Relaxed structures from a DFT study of interstitial N at the coincidence interface of Si-terminated NiSi2(111) with O-terminated α-quartz SiO2(0001)

They can include metastable forms and reference structures, such as a clean host or a free molecule. Learned potentials proposed many of the starting structures, and made any amorphous part.

A slab (NNi37O48Si94), relaxed in r2SCAN with the first 33 atoms held:
180
Lattice="9.52 3.2978 0 -7.616 6.5957 0 0 0 39.83" pbc="T T F"
Si -4.753 6.442 14.971
Si -0.022 7.899 14.964
Si -1.244 3.285 15.147
Si 3.394 4.51 15.31
O 3.27 1.289 15.575
O 0.032 6.485 15.743
O -1.68 4.636 15.944
O 0.027 9.118 16.041
O -0.311 2.35 16.1
O 2.839 5.8 16.13
O -5.038 5.407 16.185
O 3.867 3.497 16.533
Si -0.934 5.776 16.896
Si 3.783 1.877 17.036
Si 0.15 2.378 17.685
Si 2.154 5.787 17.652
Si 0.15 8.963 17.681
Si -5.512 5.615 17.757
Si 5.957 5.669 17.897
Ni -1.815 7.686 18.267
Ni 2.075 1.288 18.502
Ni 4.016 4.518 18.508
Ni 0.282 4.607 18.478
Ni 7.779 4.514 18.612
Ni 2.062 7.893 18.561
Ni -3.65 4.499 18.675
Si 0.188 0.184 19.118
Si 5.871 3.309 19.104
Si 3.953 6.721 19.136
Si 2.116 3.443 19.202
Si -1.652 3.479 19.181
Si -3.659 6.703 19.183
Si 0.157 6.785 19.164
O 6.504 5.014 6.496
O -1.65 6.477 6.518
O 3.005 8.06 6.521
O 1.885 3.211 6.594
O 7.275 3.98 7.468
O 2.558 2.163 7.621
O 3.39 6.954 7.631
O -1.044 5.507 7.656
Si 6.287 5.109 8.094
Si -2.116 6.666 8.056
Si 2.56 8.288 8.059
Si 1.566 3.326 8.175
O -3.589 6.287 8.529
O 1.034 8.23 8.507
O 0.146 2.896 8.771
O 4.921 4.629 8.768
O -2.54 3 8.947
O -6.202 6.038 9.01
O -1.564 7.87 8.975
O 2.24 4.486 9.078
Si -0.118 8.202 9.629
Si -1.125 3.182 9.725
Si -4.743 6.309 9.65
Si 3.682 4.714 9.793
O -0.957 4.672 10.326
O 2.787 1.16 10.362
O 7.372 3.026 10.395
O 3.726 6.163 10.5
O -4.407 5.137 10.724
O 0.258 7.028 10.681
O -1.154 2.123 10.947
O 3.832 3.552 10.913
Si -0.329 5.708 11.4
Si 3.157 2.215 11.524
Si 4.386 7.228 11.521
Si 7.897 4.011 11.571
O 1.778 2.595 12.294
O 9.188 3.37 12.279
O 0.893 5.065 12.253
O -1.574 6.135 12.325
O 3.172 7.842 12.367
O 4.245 1.551 12.501
O 5.452 6.52 12.506
O 6.699 4.229 12.649
Si 1.128 3.768 13.206
Si 2.354 8.924 13.215
Si -2.462 7.069 13.276
Si 5.919 5.351 13.523
O -0.341 3.456 13.807
O 1.263 8.058 14.028
O -3.472 6.053 14.056
O -6.124 6.486 14.111
O -1.445 7.942 14.192
O 4.627 4.771 14.31
O 2.151 3.993 14.433
O -2.618 2.596 14.681
Si -1.748 7.786 20.622
Si 0.222 4.537 20.741
Si 4.001 4.474 20.738
Si 2.103 1.241 20.752
Si 7.816 4.527 20.819
Si 2.09 7.831 20.788
Si -3.575 4.545 20.857
Ni 5.905 3.386 21.528
Ni 4.009 6.689 21.531
Ni 0.203 0.138 21.591
Ni -1.674 3.424 21.601
Ni 2.104 3.433 21.603
Ni -3.621 6.732 21.601
Ni 0.169 6.739 21.563
Si 0.214 2.327 22.322
Si 4 2.322 22.294
Si -5.521 5.605 22.304
Si -1.703 5.632 22.314
Si 2.082 5.635 22.288
Si 5.919 5.606 22.287
Si 0.195 8.926 22.29
Si 5.894 3.424 23.848
Si 0.198 0.132 23.902
Si -1.698 3.428 23.898
Si 2.109 3.425 23.891
Si -3.61 6.697 23.892
Si 0.193 6.738 23.871
Si 3.994 6.71 23.863
Ni 4.007 2.302 24.614
Ni -1.69 5.618 24.648
Ni 2.086 5.635 24.634
Ni 5.895 5.628 24.628
Ni 0.183 8.945 24.623
Ni 0.207 2.339 24.653
Ni -5.514 5.588 24.661
Si 2.099 1.194 25.393
Si -3.597 4.518 25.441
Si 3.989 4.516 25.366
Si 7.795 4.555 25.402
Si -1.705 7.818 25.394
Si 2.081 7.821 25.414
Si 0.222 4.537 25.456
Si 3.985 2.248 26.934
Si 0.194 2.338 26.973
Si -1.646 5.63 26.977
Si 0.163 8.961 26.956
Si -5.515 5.462 27.086
Si 2.181 5.674 27.061
Si 5.789 5.69 27.055
Ni 3.973 4.376 27.613
Ni 2.067 1.173 27.664
Ni -3.479 4.586 27.734
Ni 7.792 4.584 27.679
Ni -1.704 7.82 27.686
Ni 1.969 7.859 27.692
Ni 0.236 4.527 27.777
Si 5.903 3.431 28.436
Si 0.156 0.118 28.462
Si 2.104 3.382 28.518
Si -3.614 6.751 28.504
Si -1.672 3.434 28.578
Si 0.16 6.733 28.551
Ni 3.996 6.694 28.61
Si 4.015 4.61 29.885
Si 2.08 1.202 29.957
Si -3.765 4.458 30.046
Si 7.879 4.503 30.001
Si 2.25 7.709 30.024
Si -1.743 7.883 30.073
Si 0.165 4.544 30.15
Ni 5.98 3.505 30.638
Ni -7.367 6.636 30.737
Ni 2.105 3.472 30.784
Ni -3.665 6.745 30.785
Ni 0.155 6.776 30.809
Ni -1.686 3.365 30.916
Ni 3.964 6.56 31.127
Si -5.506 5.588 31.646
Si -1.747 5.69 31.558
Si 0.181 8.95 31.558
Si 5.962 5.594 31.676
Si 1.914 5.688 31.674
Si 0.168 1.948 31.885
Si 3.431 2.017 32.014
Ni 4.22 4.131 32.193
N 1.701 2.489 32.573
Si 6.327 3.537 33.114
Si -2.65 4.218 33.145
Si -1.667 2.157 33.323
Si 2.286 4.016 33.334
Si 4.448 7.232 33.356
